We ran DFT (r2SCAN) on CdV4GaC2 [P-6m2] and found that its density is 6.828 g/cm³, its mean distance to the nearest neighbour is 2.208 Å, its lattice constant a is 2.944 Å, its lattice constant c is 13.28 Å and its mean distance from the Cd site to its 12 nearest neighbours is 2.945 Å.

When B3N2P [Imm2] (+3.6% biaxial strain parallel to (100)) is calculated with GFN1-xTB (tight binding), the lowest optical phonon at the zone centre (negative if imaginary) is 347.9 cm⁻¹.

When ordered HfTa0.5Nb1.5N3 [R32] is calculated with r2SCAN+SOC, the volume is 10.9 Å³ per atom.

When ZrIrAgIn [F-43m] (on the lattice of ZrIrCuIn) is calculated with DFT (r2SCAN), the lowest optical phonon at the zone centre (negative if imaginary) is 101.0 cm⁻¹.